DFT results

| Crystal | Theory | Remark | Log10 of the desorption rate constant in s⁻¹ (200 °C) | Log10 of the desorption rate constant in s⁻¹ (300 °C) | Log10 of the desorption rate constant in s⁻¹ (400 °C) |
|---|---|---|---|---|---|
| adsorbed SiI2 on the Si termination of C49-TiSi2(021) (indexed with a < c < b) | detailed balance with unit sticking on r²SCAN+rVV10//rev-vdW-DF2 | the same calculation in rev-vdW-DF2 missed its lab check on binding energies; an adsorbate has partly split; some starts fell apart, so it may be short-lived | -9.4 | -4.8 | -1.6 |
| CH2CHCCH adsorbed on Ru(10-15) | detailed balance with unit sticking on optB88-vdW//rev-vdW-DF2 | the same calculation in rev-vdW-DF2 missed its lab check on binding energies | -23.0 | -15.7 | -10.6 |
| SiI3N(C(CH3)(NCH3))(CH3) adsorbate on Co–Si-terminated CoSi(100) | detailed balance with unit sticking on r²SCAN+rVV10//rev-vdW-DF2 | the same calculation in rev-vdW-DF2 missed its lab check on binding energies; a lower, chelated state may have been missed; some starts fell apart, so it may be short-lived; the slab's lower magnetic state isn't used | -2.3 | 1.8 | 4.7 |
| CH3CHCH2 adsorbed on Si-terminated hexagonal MoSi2(10-11) | detailed balance with unit sticking on optB88-vdW//rev-vdW-DF2 | the same calculation in rev-vdW-DF2 missed its lab check on binding energies | 4.0 | 6.4 | 8.1 |
| MoOCl4_ads on molybdenum (321) | detailed balance with unit sticking on optB88-vdW//rev-vdW-DF2 | the same calculation in rev-vdW-DF2 missed its lab check on binding energies | -53.9 | -41.4 | -32.7 |
| HN(CH3)2_ads on rhodium (111) | detailed balance with unit sticking on optB88-vdW//rev-vdW-DF2 | the same calculation in rev-vdW-DF2 missed its lab check on binding energies | 2.6 | 5.0 | 6.8 |
| C6H6_ads on iridium (211) | detailed balance with unit sticking on r²SCAN+rVV10//rev-vdW-DF2 | the same calculation in rev-vdW-DF2 missed its lab check on binding energies | -15.4 | -9.7 | -5.7 |